formula & symmetry & system & method & result \\
\hline
Co$_8$N & Fm$\bar{3}$m & P$_\text{N}$ defect, site fraction 1/4 & r²SCAN & average DOS within approximately ±0.4 eV of the Fermi level 0.874 states/eV per atom; electron spin polarization in an energy window around E$_F$ -67.45 %; total spin magnetic moment of the cell 54.17 Bohr magnetons; maximum atom-resolved spin moment 2.105 Bohr magnetons \\
B2 VRu & - & - & HSE06 & average DOS within approximately ±0.4 eV of the Fermi level 1.167 states/eV per atom \\